Simulation summary

[TASK on r²SCAN geometries] rutile GeO2 (P42/mnm) with Si/(Si+Ge) = 6.25% (2.2×10²¹ cm⁻³), periodic neutral impurities, r2SCAN lattice of the undoped host, spin-orbit coupling neglected (remark: the same calculation in HSE06 missed its lab check): computed change in the band gap on doping (between the host-like band edges) = 0.012 eV
[r2SCAN] BAs (F-43m) with C on 6.25% of the As sites (2.3×10²¹ cm⁻³), periodic array of neutral dopants, at the undoped r2SCAN lattice, no spin-orbit coupling (remark: the same calculation in HSE06 missed its lab check): computed change in the band gap on doping (between the host-like band edges) = 0.004 eV
[LAK on r²SCAN geometries] W-doped cubic SrTiO3 (Pm-3m) with 12.5% of the Ti sites substituted (2.1×10²¹ cm⁻³), periodic neutral impurities, r2SCAN lattice of the undoped host, spin-orbit coupling neglected (remark: the same calculation in HSE06 missed its lab check): computed change in the band gap on doping (between the host-like band edges) = 0.064 eV
[TASK on r²SCAN geometries] 4H-SiC (P63mc) with S on 1.56% of the C sites (7.6×10²⁰ cm⁻³), periodic array of neutral dopants, site beside 4 Si (hexagonal), at the undoped r2SCAN lattice, site symmetry m, no spin-orbit coupling (remark: not checked against measurements; another form is close in energy, and other methods may prefer it; other states lie between the host-like edges): computed change in the band gap on doping (between the host-like band edges) = -0.001 eV